First-principles data

compound	symmetry	theory	result
lutetium silver silicide (LuAgSi)	P6̄2m	r2SCAN	Bader partial charge averaged over Lu sites 1.63 e; Bader partial charge averaged over Ag sites -0.54 e; Bader partial charge averaged over Si sites -1.09 e
Ca2Pt3AuAl4	P-4m2	r2SCAN	Bader partial charge averaged over Ca sites 1.45 e; Bader partial charge averaged over Pt sites -2.85 e; Bader partial charge averaged over Au sites -1.71 e; Bader partial charge averaged over Al sites 1.83 e